| compound | space group | system | method | remark | result |
|---|---|---|---|---|---|
| MgHgSe2 | P3m1, #156 | - | DFT (LDA) | - | lattice parameter along the a axis 4.250 Å; c 6.852 Å |
| Hg2Zn3TeS2Se2 | Pm | - | PET-OMat-S (machine-learned potential) | - | highest phonon frequency at q = 0 for the cell used in the calculation 292.6 cm^-1; ΔE_mix vs. R3m Hg2Zn3S3Se2 and R3m Hg2Zn3Te3Se2 13.27 meV/atom |
| cubic BaSnO3 | - | antimony replacing tin (Sb_Sn), site fraction 1/8 | DFT-PBE | - | calculated energy separation between the highest filled and lowest empty states 0.000 eV |
| YAlO3 | R-3c, #167 | zinc replacing aluminum (Zn_Al), site fraction 1/8 | MACE-MPA-0 (machine-learned potential) | - | substitutional energy 5.71 eV |
| nitratine (NaNO3) | R-3c | neutral Na vacancy, 40-atom cell, from the pure elements | DFT-r2SCAN | doubtful: it includes the strain energy of another functional's geometry | energy of formation 5.49 eV |
| Ti2N2O | Cmc21 | (110) surface, 20.8 Å film | DFT-PBE | doubtful: the cells may differ in a second way, such as a distortion that only some of them made, so their differences needn't come from the stated change | mean nearest-neighbor separation 1.878 Å; distance between the top and bottom atomic planes of the slab 16.92 Å; minimum atomic pair distance r_min 1.796 Å |
| CoPtNi | P2/m | (001) surface, 6.4 Å film | DFT-PBE | - | surface energy per unit area 1.35 J m⁻² |
| HfZr2CN2 | P-3m1 | P substituting for C, 1 in 4 | DFT-PBEsol | - | density of states within about 0.4 eV of the Fermi energy 0.305 states/eV per atom |